Calculated properties

Within DD-r2SCAN, the Ge–vacancy complex (Ge(Si)–V(Si)) in Si-I (net magnetization 0 μB (q = 0), 1 μB (q = -1), metastable geometry for q = -1) (remark: the spin is unsure; a lower electronic state was found; from an extrapolated curve; such barriers missed their lab check, and real ones can be far lower) is found to have an Eb,n (classical, CC diagram, q = 0 before capture) of 0.11 eV.

Within DD-r2SCAN, a S-for-O substitution in m-HfO₂ (O site in a shell of 3 Hf, mean radius 2.08 Å, charge states +6 and +5 with net moments of 0 μB and 1 μB respectively, the +6 state being metastable) (remark: it has rearranged away from the named sites; the same atoms are lower as another defect; one charge is never the lowest (negative U); an unsure charge correction; one vibration describes it poorly; the host also self-traps holes; such barriers missed their lab check, and real ones can be far lower) is found to have a classical hole capture barrier at charge +5 from the configuration coordinate diagram of 0.23 eV and a non-radiative hole-capture barrier by Marcus theory, starting from charge state +5 of 0.13 eV.

Within DD-r2SCAN, a N-on-Si antisite in beta-Si₃N₄ (P6₃/m) (total magnetization (μB): 1 for q = -2, 0 for q = -3) (remark: such barriers missed their lab check, and real ones can be far lower) is found to have an Eb,n (classical, CC diagram, q = -2 before capture) of 0.25 eV, an activation barrier for capture of an electron at charge -2, Marcus model of 0.03 eV and a non-radiative hole-capture barrier by Marcus theory, starting from charge state -3 of 0.82 eV.

The As–H complex (As(Si)–Hᵢ) in α-quartz SiO₂ (net magnetization 1 μB (q = -1), 0 μB (q = -2), metastable geometry for q = -1) was studied in HISS (remark: one charge is never the lowest (negative U); the pair isn't bound at some charges; one vibration describes it poorly; such barriers missed their lab check, and real ones can be far lower), where its Eb,n (classical, CC diagram, q = -1 before capture) equals 0.01 eV and its activation barrier for capture of an electron at charge -1, Marcus model equals 0.01 eV.